DFT results

Sc2Ga2PN3 [No. 139] was studied in WC (remark: doubtful: it includes the strain energy of another functional's geometry), where its mixing enthalpy with respect to P4/mmm GaScN2 and P4/mmm GaScP2 equals 169.5 meV per atom.